DFT results

Formula; Symmetry; Theory; Remark; Formation enthalpy [eV atom⁻¹]
Al3V3N8; P-6, #174; DFT-PBEsol; doubtful; -0.96